{"compound": "SnSi11", "space_group": "Cm", "method": "DFT (PBE)", "calculated energy band gap [eV]": 0.2}
{"compound": "Co6TiAgC2", "space_group": "P4/mmm, tetragonal", "system": "lattice parameters set to MgTiCo6C2 values", "method": "DFT (r2SCAN)", "calculated energy band gap [eV]": 0.0}
{"compound": "Sn2HfGeO8", "space_group": "Cmm2, orthorhombic", "system": "+1.5% axial strain in the [100] direction", "method": "DFT (LDA)", "calculated energy band gap [eV]": 1.9}
{"compound": "HfSSe", "space_group": "P3m1, trigonal", "system": "+4.5% axial strain in the [0001] direction", "method": "PBE0@PBE", "calculated energy band gap [eV]": 1.9}